Computed values

* Br1 K1 O3 [R3m], uniaxial strain ∥ [1-100]: +1.6%: PBE0@PBE calculated E_gap 6.29 eV